Compound, Space group, Case, Method, Remark, Substitution energy E_sub [eV]
ordered Sn0.375Ge0.375Si0.25, #25, "manganese dopant on a silicon site (Mn_Si) (next to 2 Ge and 2 Sn), 1 in 8", r2SCAN+rVV10, -, 0.82
Hf4N5, I4/m, "C substituting for N (4-fold site), 1 in 20", HSE06, -, 2.56
Rh3Te8, R-3, "Br substituting for Te (4-fold site), 1 in 24", r2SCAN+rVV10, doubtful: it includes the strain energy of another functional's geometry, 0.40
skippenite (Bi2Se2Te), R-3m, "Al substituting for Bi, 1 in 14", rVV10, -, -0.37
In2 Pt3, #194, "gallium dopant on a platinum site (Ga_Pt), 1 in 24", r2SCAN+D3(BJ), doubtful: it includes the strain energy of another functional's geometry, 0.57
Pt7Cu5, C2, "Ga substituting for Pt (site 3 of 5), 1 in 21", HSE06, doubtful: it includes the strain energy of another functional's geometry, -1.56
Mo1 Ni4 Pt1, #216, "cobalt dopant on a nickel site (Co_Ni), 1 in 16", r2SCAN, -, 0.34
Ba3AlSb2O9, P-3m1, "C substituting for O (next to 2 Sb), 1 in 18", r2SCAN, -, 6.82
MoI3, Pmmn, "Se substituting for I (site 2 of 4), 1 in 24", N12, doubtful: it includes the strain energy of another functional's geometry, 0.10
LiNbO2 (lithium niobite), #160, "titanium dopant on a niobium site (Ti_Nb), 1 in 13", AM05, doubtful: it includes the strain energy of another functional's geometry, -0.63
monoclinic Ba2ZnO3, "C2/c, #15", "boron substitutional on zinc, substitution level 1/4", r2SCAN, -, 0.05
Ag2 Cu1, #156, "gold dopant on a silver site (Au_Ag) (site 6 of 6), 1 in 24", PBEsol, -, -0.25
K1 La1 O2, #194, "gold dopant on a potassium site (Au_K), 1 in 8", MS1, doubtful: it includes the strain energy of another functional's geometry, 2.70
Ti3Sn, Pm-3m, "V substituting for Sn, 1 in 8", PBEsol, -, 1.25
Ca3 Rh1 Zn3, #2, "strontium dopant on a calcium site (Sr_Ca) (8-fold site), 1 in 12", r2SCAN, doubtful: it includes the strain energy of another functional's geometry, 0.22
ordered Hg0.25Zn0.75Te, #31, "bismuth dopant on a mercury site (Bi_Hg), 1 in 4", LDA, doubtful: it includes the strain energy of another functional's geometry, 1.61